rhombohedral Sc3Rh4Bi (space group #166) by r2SCAN → formation energy per atom -0.84 eV atom⁻¹
trigonal TaRe3Be8 (space group #156) by r2SCAN → unscreened plasma frequency 4.21 eV, r.m.s. Fermi speed 5.58 ×10⁵ m/s, ρλ 16.3 ×10⁻¹⁶ Ω m², plasma frequency along the direction where it is lowest 3.88 eV, max. plasma freq. 4.79 eV, ρ × λ (best axis) 12.8 ×10⁻¹⁶ Ω m²
orthorhombic LaCuZnAl2 (space group #44) by r2SCAN → CIELAB lightness L* 79, CIELAB a* 1, colour coordinate b* 1, CIELAB chroma C* 1
CaCu4In8 (space group I4/mmm) by r2SCAN → ρλ product along the least favorable axis 17.4 ×10⁻¹⁶ Ω m²
tetragonal LaCr2Si2C (space group #123) by r2SCAN → closest Cr–C contact distance 2.01 Å, closest Cr–Si contact distance 2.51 Å, closest La–C contact distance 2.79 Å
monoclinic Zr2Fe2Ni5 (space group #12) by r2SCAN → Js 0.60 T, spin polarization ratio at the Fermi level -10 %
orthorhombic Sr2Au3 (space group #71) by r2SCAN → second-order elastic constant C44 19.1 GPa, second-order elastic constant C55 24.3 GPa, second-order elastic constant C66 22.0 GPa
trigonal TlRhVCl6 (space group #149) by r²SCAN+U+rVV10 shifted to the HSE06 gap → long-wavelength index of refraction 2.09, electronic contribution to the dielectric constant 4.39, n(589 nm) 1.97, birefringence Δn at long wavelengths 0.047, Δn at 589 nm 0.265, E_onset (direct absorption, α = 1/μm) 1.85 eV
V4W4Mo5 (space group C2/m) by r2SCAN → bare conduction-electron plasma energy Ep 6.35 eV, lowest principal unscreened plasma frequency 6.24 eV, energy of the lowest-lying plasmon 11.05 eV, plasmonic quality factor −ε1/ε2 at 633 nm 0.07, solar absorptivity of the opaque material 35 %, luminous transmittance T_lum for a 10 nm thin film 17 %
monoclinic CaLaB5O10 (space group #14) by r2SCAN → occupation n_5d per La atom 1.0, occupied La 5d band centre relative to the VBM -2.79 eV, occupation n_4f per La atom 0.2, occupied La 4f band centre relative to the VBM -1.89 eV, occupation n_2p per B atom 1.1, occupied B 2p band centre relative to the VBM -5.08 eV
monoclinic RaMn(PO4)2 (space group #12) by r²SCAN+U → DOS effective mass md* of the conduction band 14 m0, effective density of states for electrons at room temperature 1.3e+21 cm^-3, CB1–CB2 separation within the CBM spin channel 0.15 eV, effective mass of holes 2.8 m0, hole DOS effective mass 3.7 m0, VB effective density of states at room temperature 1.8e+20 cm^-3
orthorhombic V4Mn3Ru (space group #47) by r2SCAN → G-modulus 88.4 GPa, Young's modulus (Y) 210 GPa, lateral contraction ratio ν 0.19, theoretical density 7.26 g/cm³, incompressibility K 112 GPa, universal elastic anisotropy index 0.03